1. single gas-phase pair of neutral Cd and I atoms, lowest electronic state found, positive when I carries the partial positive charge: scalar-relativistic r²SCAN dipole moment (1.4 Å apart) 0.78 D, dipole moment (1.5 Å apart) 0.59 D, dipole moment (1.6 Å apart) 0.43 D, dipole moment (1.8 Å apart) 0.08 D, dipole moment (2 Å apart) -0.38 D, dipole moment (2.2 Å apart) -1.00 D
2. clean W(100) surface, one impact of a neutral 25 eV He atom, 0° off-normal, 0 K slab, initial line of flight 1.87 and 1.94 Å from two W atoms of the top layer, depth z positive into the slab from the outermost host atom: r²SCAN molecular dynamics (remark: one trajectory, not a mean) gain in potential energy (at 11.9 fs) 23.28 eV, gain in potential energy (at 13.7 fs) 8.67 eV, gain in potential energy (at 18.3 fs) 3.52 eV, gain in potential energy (at 20.4 fs) 0.93 eV, gain in potential energy (at 22.4 fs) 0.50 eV, gain in potential energy (at 26.3 fs) 0.40 eV
3. ZrO2 (amorphous), reaction Zr-O + H2O → Zr-OH + H-O of one molecule with one Zr-O bond, bond selected as typical, Zr–O distance 2.05 Å, first shell of 6 O for the attacked Zr and 3 Zr for the leaving O, Zr–O–Zr angles involving the bond 99°, 125°: r²SCAN+rVV10 (remark: barely checked against measurements; a learned potential made the glass; other bonds change too; probably about 0.2 eV too low, to judge by coupled cluster on molecules; the search is unsure in glasses with a metal; the attacked bond doesn't fully break) transition-state energy (relative to the free gas and the empty glass) 1.78 eV
4. beta-Ga2O3, interstitial Li atom (Li_i), charge state +1: HSE06 hybrid DFT on-site force constant of Li (softest direction) 3.2 eV/Å², on-site force constant of Li (intermediate direction) 5.8 eV/Å², on-site force constant of Li (stiffest direction) 16.4 eV/Å²
5. AlB2-type ScB2, J ⟂ [0001] within the (11-20) surface plane, single crystal, Fuchs-Sondheimer-type diffuse surfaces with p = 0: r²SCAN + a Boltzmann size-effect model (remark: not checked against measurements; its bulk resistivity comes from a calculation that missed its lab check) square-wire resistivity at 295 K (5 nm wide) 26.2 μΩ cm, square-wire resistivity at 295 K (10 nm wide) 17.3 μΩ cm, square-wire resistivity at 295 K (20 nm wide) 12.6 μΩ cm
6. (CH3)2NNH2 adsorbed on Ni(111): RPBE//rev-vdW-DF2 (remark: the same calculation in rev-vdW-DF2 missed its lab check) adsorption energy (negative if bound) -0.17 eV, formation energy (against CH4(g), NH3(g) and H2(g)) 3.74 eV
7. Hf0.5Zr0.5O2:Zn (3.12 cat%) in the monoclinic P21/c phase with compensating V_O on 1.56% of sites, fully relaxed Zr16Hf15ZnO63 supercell, one special quasi-random structure: r²SCAN+rVV10 (remark: not checked against measurements) mean optical permittivity 4.70
8. Si dangling bond (backed by three O) with added F near the interface of SiO2 on Si(001) (model 3), at a depth of 3.6 Å in amorphous SiO2 from interface 2: r2SCAN meta-GGA (remark: one site in one model; shallow levels aren't counted; a lower structure may be missing) stable charge across the gap of Si 0.00 e
9. the reaction AlBr2* → AlBr* + Br* on Al-terminated γ-TiAl(110): harmonic transition-state theory on RPBE//rev-vdW-DF2 log10 of the forward rate constant in s⁻¹ (200 °C) 9.4, log10 of the forward rate constant in s⁻¹ (300 °C) 10.0, log10 of the forward rate constant in s⁻¹ (400 °C) 10.4, log10 of the backward rate constant in s⁻¹ (300 °C, per site at unit coverages) 11.3
10. amorphous InGaZnO4 cooled from the melt at 3 K/ps, O atom (bonded to 2 In and 1 Ga; 1.84 Å from the defect) at an O vacancy holding two H (charge +2; as one H on metal and a hydroxyl; the missing O was bonded to 3 Ga; nearest metals Ga at 1.6 Å, Ga at 2.1 Å, Ga at 2.7 Å, Ga at 2.9 Å and In at 3.4 Å): HSE06 on r²SCAN geometries (remark: such values missed their lab check; a learned potential made the glass; includes a lasting rearrangement of the glass) quadrupole coupling C_Q of ¹⁷O -5.45 MHz
11. HfSiO4 (amorphous), reaction Si-O + H2 → Si-H + H-O of one molecule with one Si-O bond, one bond chosen as representative, 1.61 Å long, coordination 4 O at the attacked Si and 2 Si at the leaving O, angle at that O 136°: transition-state theory on r²SCAN+rVV10 (remark: not checked against measurements; a learned potential made the glass; may be several orders of magnitude too high; the search is unsure in glasses with a metal; the highest of 2 saddles; the attacked bond doesn't fully break; a higher saddle may lie on the way; no tunnelling or back reaction) log10 of the rate constant in s⁻¹ (once the molecule is beside the bond, 25 °C) -32.9, log10 of the rate per bond in s⁻¹ (in equilibrium with the gas at 1 bar, 25 °C) -37.7
12. 4H-SiC (P6_3mc), Rh atom occupying a Si lattice site (Rh_Si), at the h site of Si, total magnetic moment 2 μ_B for q = -1 and 3 μ_B for q = -2: HISS mass-weighted displacement ΔQ between the charge states (-1/-2) 0.64 amu^½ Å, largest displacement of an atom between the charge states (-1/-2) 0.09 Å